Simulation summary

CaLaPt<sub>8</sub>Ga<sub>2</sub> [P6/mmm, hexagonal]
functional: DFT-r2SCAN
Ca 3d contribution to N(E<sub>F</sub>) in states per eV per Ca atom: 0.14
La 5d contribution to N(E<sub>F</sub>) in states per eV per La atom: 0.34
La 4f contribution to N(E<sub>F</sub>) in states per eV per La atom: 0.057
Pt 5d contribution to N(E<sub>F</sub>) in states per eV per Pt atom: 0.35
Ga 4s contribution to N(E<sub>F</sub>) in states per eV per Ga atom: 0.051
Ga 4p contribution to N(E<sub>F</sub>) in states per eV per Ga atom: 0.33

SrCu<sub>2</sub>Au<sub>3</sub> [P6/mmm, hexagonal]
functional: DFT-r2SCAN
Sr 4d contribution to N(E<sub>F</sub>) in states per eV per Sr atom: 0.67
Cu 3d contribution to N(E<sub>F</sub>) in states per eV per Cu atom: 0.11
Au 5d contribution to N(E<sub>F</sub>) in states per eV per Au atom: 0.14